{"formula": "P-gold(I) bromide", "xc": "vdW-DF-cx", "effective mass of electrons [m0]": 0.69}
{"formula": "Al3As3In3P2Sb", "sg": "P31m, trigonal", "xc": "GGA-PBEsol", "effective mass of electrons [m0]": 0.07}
{"formula": "Al3As4In3PSb", "sg": "Cm, monoclinic", "xc": "GGA-PBEsol", "effective mass of electrons [m0]": 0.07}
{"formula": "Br3IP4Sn4", "sg": "P1, triclinic", "xc": "GGA-PBEsol", "effective mass of electrons [m0]": 0.33}
{"formula": "Ba2HfO6Zr", "sg": "P4/mmm, tetragonal", "xc": "GGA-PBEsol", "effective mass of electrons [m0]": 0.49}
{"formula": "As2BrClSSe", "sg": "Pm, monoclinic", "xc": "PBE+D3(BJ)", "effective mass of electrons [m0]": 0.37}
{"formula": "2H-SSeW", "case": "free-standing 2D crystal, 2 layers", "xc": "r2SCAN+D3(BJ)", "effective mass of electrons [m0]": 0.33}
{"formula": "Cd2Cl6Mg", "sg": "P-31m, trigonal", "case": "free-standing 2D crystal, 3 layers", "xc": "PBE+D3(BJ)", "effective mass of electrons [m0]": 0.41}
{"formula": "H3La4N3", "sg": "P2/m, monoclinic", "xc": "GGA-PBE", "remark": "doubtful", "effective mass of electrons [m0]": 0.57}
{"formula": "W2Mo2Se7Te", "sg": "Pm", "xc": "DFT-LDA", "remark": "doubtful", "effective mass of electrons [m0]": 0.55}
{"formula": "Al2As3Ga", "sg": "Cc, monoclinic", "xc": "LAK", "remark": "doubtful", "effective mass of electrons [m0]": 0.36}
{"formula": "In2N4ScY", "sg": "Cm, monoclinic", "xc": "GGA-PBEsol", "effective mass of electrons [m0]": 0.16}
{"formula": "BiSbTe3", "sg": "R3m, rhombohedral", "case": "free-standing 2D crystal, 3 layers", "xc": "PBE+D3(BJ)", "effective mass of electrons [m0]": 0.09}
{"formula": "Al2GaIn2N5", "sg": "Imm2, orthorhombic", "xc": "AM05", "effective mass of electrons [m0]": 0.16}
{"formula": "NbO10SbTaV", "sg": "Pm, monoclinic", "xc": "GGA-PBEsol", "effective mass of electrons [m0]": 1.49}
{"formula": "ordered ZnSe0.4Te0.6", "sg": "R3m, rhombohedral", "xc": "GGA-PBEsol", "effective mass of electrons [m0]": 0.08}
{"formula": "SbAsTa2O8", "sg": "P1", "xc": "GGA-PBEsol", "effective mass of electrons [m0]": 1.53}
{"formula": "ordered SnS0.5Se1.5", "sg": "Pc, monoclinic", "case": "free-standing 2D crystal, 2 layers", "xc": "optB88-vdW", "remark": "doubtful", "effective mass of electrons [m0]": 0.32}
{"formula": "ordered WS1.5Se0.5", "sg": "Pm, monoclinic", "case": "free-standing 2D crystal, 2 layers", "xc": "rev-vdW-DF2", "remark": "doubtful", "effective mass of electrons [m0]": 0.95}
{"formula": "Bi2SSb2Te5", "sg": "Pm, monoclinic", "xc": "PBE+D3(BJ)", "remark": "doubtful: the gap is so narrow that the bands may be inverted", "effective mass of electrons [m0]": 0.17}
{"formula": "AlAs3GaIn", "sg": "Imm2, orthorhombic", "xc": "WC", "effective mass of electrons [m0]": 0.04}
{"formula": "Ag3NbO4", "sg": "C2/c, monoclinic", "xc": "PW91", "effective mass of electrons [m0]": 2.93}
{"formula": "ordered Al0.5In0.5N", "sg": "R3m, rhombohedral", "xc": "r²SCAN", "effective mass of electrons [m0]": 0.16}
{"formula": "HfO8SnZn4", "sg": "F-43m, cubic", "xc": "GGA-PBE", "effective mass of electrons [m0]": 0.20}
{"formula": "CdSeTe2Zn2", "sg": "P3m1, trigonal", "xc": "PBE+D3", "remark": "doubtful: the gap is so narrow that the bands may be inverted", "effective mass of electrons [m0]": 0.06}
{"formula": "ordered W0.5Mo0.5O3", "sg": "Pm, monoclinic", "case": "free-standing 2D crystal, 2 layers", "xc": "GGA-PBE", "effective mass of electrons [m0]": 0.55}
{"formula": "HfO9PbSi3", "sg": "P-6c2, hexagonal", "xc": "DFT-LDA", "effective mass of electrons [m0]": 1.66}
{"formula": "BrCaCl5Rb2Sn", "sg": "Amm2, orthorhombic", "xc": "GGA-PBE", "remark": "doubtful", "effective mass of electrons [m0]": 0.49}
{"formula": "S2SnZn", "sg": "R3m, rhombohedral", "case": "free-standing 2D crystal, 4 layers", "xc": "rev-vdW-DF2", "remark": "doubtful: the gap is so narrow that the bands may be inverted", "effective mass of electrons [m0]": 0.55}
{"formula": "Bi2S3SbScTe3", "sg": "Cm, monoclinic", "xc": "PBE+D3(BJ)", "remark": "doubtful", "effective mass of electrons [m0]": 0.73}
{"formula": "α-PbO2-type germania", "xc": "r²SCAN", "effective mass of electrons [m0]": 0.24}
{"formula": "CsF6KMg2", "sg": "Fm-3m, cubic", "xc": "PW91", "effective mass of electrons [m0]": 0.48}